Calculated properties

r²SCAN+rVV10 predicts that V2NiSi2 (space group Immm) has an atomic volume of 12 Å³ per atom.
hybrid DFT (HSE06) gives ordered Nb0.25Ta0.75 (space group Immm, #71) (8 GPa) an atomic volume of 17 Å³ per atom.
DFT (r2SCAN) gives Heusler Co2MnSi (space group Fm-3m, #225) (+3% equibiaxial strain in (110)) a density of 7.366 g/cm³, an avg. NN distance r_NN of 2.407 angstrom, a shortest Co–X distance (X in the first shell) of 2.401 angstrom, a longest Co bond length in the first coordination shell of 2.500 angstrom and a lattice strain perpendicular to the (110) planes of -1.943 %.
BEEF-vdW predicts that Ti2SeO (space group P-62m) (remark: doubtful: the cell and its end members may not have kept one structure) has a ΔE_mix vs. P-6m2 TiO and P-6m2 TiSe of 431.3 meV per atom.
PET-OMat-S (machine-learned potential) gives Al3Ga5Sb4As4 (space group Amm2, #38) (+3% [100] uniaxial strain, lateral dimensions fixed) (remark: without LO-TO splitting) a highest-frequency Γ mode without LO–TO splitting of 318 cm⁻¹.
hybrid DFT (HSE06) gives Rh2LaSi2N (space group I4/mmm, #139) an atomic volume of 16 Å³ per atom.
PET-OMAD-S (machine-learned potential) gives Nb6RuIr intermetallic (space group Pm-3, #200) a modulus of rigidity (Hill average) of 79.60 GPa, a polycrystalline Young's modulus (Hill) of 210.7 GPa, an ω_max(Γ) of the simulation cell of 275.5 cm⁻¹, a ΔE_mix vs. Pm-3n Nb3Ir and Pm-3n Nb3Ru of -2.597 meV per atom, a Poisson's ratio from the Hill-averaged bulk and shear moduli of 0.323 and a speed of sound (longitudinal, polycrystalline) of 5.368 km s⁻¹.
rVV10 gives ordered NiTe0.25S0.75 (space group Pm, #6) (+0.75% axial strain in the [100] direction) a lowest optical-branch frequency at the BZ center (negative for an imaginary mode) of 70.43 cm⁻¹.
DFT (r2SCAN) gives K2YRuO6 (space group Fm-3m) (remark: without LO-TO splitting) a highest-frequency Γ mode without LO–TO splitting of 816 cm⁻¹.
DFT-PBEsol gives Ga4N3As (space group P3m1, #156) (+3% equibiaxial strain in (10-10)) an atomic volume of 14 Å³ per atom.
DFT-PBEsol gives InGa3N2As2 (space group P3m1) a lowest optical-branch frequency at the BZ center (negative for an imaginary mode) of 28.79 cm⁻¹.
optB88-vdW gives the platinum cobalt oxide PtCoO2 (space group R-3m, #166) (remark: without LO-TO splitting) a highest-frequency Γ mode without LO–TO splitting of 701 cm⁻¹. Measurements on it find a highest zone-centre phonon of 728 cm⁻¹ (delafossite, A1g, highest of Raman-active modes only, Raman scattering).
DFT-PBEsol gives chalcopyrite copper indium selenide (+1.6% equibiaxial strain in (110)) a lowest optical-branch frequency at the BZ center (negative for an imaginary mode) of 58.35 cm⁻¹.
PET-OMAD-S (machine-learned potential) gives rutile SnO2 (space group P42/mnm) (-4.5% uniaxial strain along [110], other dimensions held) an E_strained − E_unstrained of 32.46 meV per atom and a σ_uniaxial (tensile > 0) of -20.22 GPa.
WC gives KNaMg2As2 (space group P4mm) a computed minimum direct energy gap of 0.949 eV.
DFT (r2SCAN) gives KCO2H (space group Cmcm, #63) an ε(0) of 5.
DFT (r2SCAN) gives chalcostibite copper antimony disulphide a longest Sb bond length in the first coordination shell of 2.585 angstrom.
DFT-PBEsol predicts that ScRh2PtB (space group P4/mmm) has a D(E) averaged from about 0.2 eV below to about 0.2 eV above E_F of 0.060 states/eV per atom, a modulus of rigidity (Hill average) of 94.25 GPa, a polycrystalline Young's modulus (Hill) of 247.2 GPa, an elastic stiffness coefficient c11 of 386.8 GPa, an elastic stiffness coefficient c12 of 136.5 GPa and an elastic stiffness coefficient c13 of 120.0 GPa.
DFT (r2SCAN) gives HfAuIn intermetallic (space group P4/nmm, #129) a density of 12.86 g/cm³, an avg. NN distance r_NN of 2.920 angstrom, an a of 3.458 angstrom, a unit cell dimension c of 10.59 angstrom and a shortest Au–X distance (X any atom) of 2.858 angstrom.
DFT-PBEsol predicts that ZrPd2Mg (space group Fm-3m) has an atomic volume of 17 Å³ per atom.
SevenNet-0+D3(BJ) (machine-learned potential) predicts that CdRb2F2I2 (space group I4/mmm, #139) has an atomic volume of 29 Å³ per atom.
rMS-RPBEl predicts that Pd5SiP (space group P4/mmm, #123) has a computed electronic band gap of 0.0 eV.
DFT-PBEsol predicts that Al7N3Sb4 (space group R3) (on the lattice of Ga7N3Sb4) (remark: without LO-TO splitting) has a highest-frequency Γ mode without LO–TO splitting of 539 cm⁻¹.
r²SCANh predicts that HgMg3S3Te (space group Pmm2, #25) has a computed minimum direct energy gap of 1.821 eV.
hybrid DFT (HSE06) predicts that the niobium ruthenium oxide NbRuO4 (space group Cmmm, #65) has an atomic volume of 11 Å³ per atom.
rSCAN predicts that BiScO3 (space group R3c) (on the lattice of BiGaO3) has a computed electronic band gap of 3.5 eV.
hybrid DFT (HSE06) predicts that the yttrium iridium nickel phosphide YIrNiP2 (space group I-4m2, #119) has a formation energy from the elements of -1.0 eV atom⁻¹.
hybrid DFT (HSE06) gives Zr3MnO (space group Pm-3m) a formation energy from the elements of -1.1 eV atom⁻¹.
r²SCAN+D3(BJ) gives AuF2 (gold(II) fluoride) (space group Cmce, #64) a longest F bond length in the first coordination shell of 2.088 angstrom.
WC predicts that Pb3CdS3Se (space group R3m, #160) (remark: doubtful: it includes the strain energy of another functional's geometry) has a formation energy from the elements of -0.4 eV atom⁻¹.
optPBE-vdW predicts that NbVAu2 intermetallic (space group P4/mmm, #123) (-1.5% equibiaxial strain in (110)) has a D(E) averaged from about 0.2 eV below to about 0.2 eV above E_F of 1.156 states/eV per atom and a Fermi velocity averaged over the Fermi surface of 3.132 10⁵ m/s.
PET-OMat-S+D3(BJ) (machine-learned potential) predicts that SnSi5C6 (space group P3m1) (-2.4% biaxial strain in the (0001) plane) has a directionally averaged lattice thermal conductivity κ_L at room temperature of 174.7 W/m·K, a κ_ph(300 K) perpendicular to the c axis of 223.0 W/m·K, a c-axis κ_lat at room temperature of 78.19 W/m·K and a Tr(κ_L)/3 at room temperature with zero isotopic mass variance of 215.5 W/m·K.